DFT results

## Nb (niobium) (space group Fd-3m, cubic)
DFT (PBEsol) results
B_0: 182 GPa
experiment: Nb (bcc, Im-3m): bulk modulus 171 GPa

## Pt2Pd3Cu (space group P4/mmm)
DFT (PBEsol) results
B_0: 226 GPa

## V2CrB6 (space group P6/mmm)
MACE-MPA-0 (machine-learned potential) results
B_0: 313 GPa

## Hg2PbZn3S6 (space group P1, triclinic)
hybrid DFT (HSE06) results
B_0: 60 GPa

## Pt4W (space group I4/m, tetragonal)
SevenNet-l3i5 (machine-learned potential) results
B_0: 287 GPa

## Mo2W3Ta3 (space group Immm, orthorhombic)
PET-OMat-S (machine-learned potential) results
B_0: 243 GPa

## GaBP2 (space group P-4m2, tetragonal)
MACE-MPA-0 (machine-learned potential) results
B_0: 96 GPa

## Cu2ScO4 (space group I4_1/a, tetragonal)
SevenNet-l3i5 (machine-learned potential) results
B_0: 175 GPa

## Al4Rh3Ru (space group P4/mmm, tetragonal)
hybrid DFT (HSE06) results
B_0: 222 GPa

## Al8Ni4AgCo (space group P2/m, monoclinic)
MACE-MPA-0 (machine-learned potential) results
B_0: 132 GPa

## Mn3Pb (space group P63/mmc), at 2 GPa
SevenNet-l3i5 (machine-learned potential) results
B_0: 85 GPa

## GaNiPdAu (space group Pmmm, orthorhombic)
DFT (PBEsol) results
remark: doubtful: it relaxed to a cell whose proportions differ from the given one's by over 8%
B_0: 185 GPa

## SrCu4Sb4 (space group I4/m)
DFT (PBEsol) results
B_0: 57 GPa

## Ir4YMg (space group F-43m, cubic)
DFT (r2SCAN) results
B_0: 214 GPa

## Sn2Cd2MgSe5 (space group R-3m, rhombohedral)
DFT (PBEsol) results
B_0: 63 GPa

## Ca3AsClBr2 (space group P4/mmm, tetragonal)
DFT (LDA) results
B_0: 44 GPa

## NiTi2ScO6 (space group R3, rhombohedral)
SevenNet-0 (machine-learned potential) results
B_0: 162 GPa

## CO2 (space group Pa-3)
r2SCAN+D3(BJ) results
B_0: 13 GPa
experiment: bulk modulus 6.35 GPa (150 K, adiabatic)

## GeSiO3 (space group P2/c, monoclinic)
DFT (r2SCAN) results
B_0: 47 GPa

## Sn2LuLa2 (space group Immm, orthorhombic)
DFT (r2SCAN) results
B_0: 57 GPa

## WIr2Co (space group Amm2)
MACE-MPA-0 (machine-learned potential) results
B_0: 360 GPa

## Cu4Pt5Rh (space group P4/mmm, tetragonal)
DFT (PBEsol) results
B_0: 238 GPa

## InCuAuHf (space group F-43m, cubic), on the lattice of HfPdCuIn
DFT (r2SCAN) results
B_0: 179 GPa

## ordered Cd0.75Zn0.25Se (space group R3m, rhombohedral)
PET-MAD-S 1.6 (machine-learned potential) results
B_0: 51 GPa

## BiCa2I (space group P4/mmm, tetragonal)
PET-OMat-S (machine-learned potential) results
B_0: 28 GPa

## HgTe (mercury telluride) (space group Pnma, orthorhombic)
r2SCAN+D3(BJ) results
B_0: 21 GPa
experiment: HgTe (zincblende, F-43m): bulk modulus 43 GPa

## Cd4Ba3Ge2 (space group C2/m, monoclinic)
PET-MAD-S 1.6 (machine-learned potential) results
B_0: 34 GPa

## PtFeRuV (space group Pmmm, orthorhombic)
MACE-MPA-0 (machine-learned potential) results
B_0: 224 GPa

## Au2Li7 (space group P-31m, trigonal)
DFT (r2SCAN) results
B_0: 28 GPa

## AlIn6As7 (space group R3m, rhombohedral)
PET-OMAD-S (machine-learned potential) results
B_0: 55 GPa

## Al3PtNi2 (space group P3m1, trigonal)
DFT (r2SCAN) results
B_0: 158 GPa

## HgBe3Se4 (space group P-43m, cubic)
DFT (LDA) results
B_0: 76 GPa